DFT results

DFT (r2SCAN) predicts that ZrGe2O6 [P-31m] has an average volume per atom of 10.4 A^3/atom.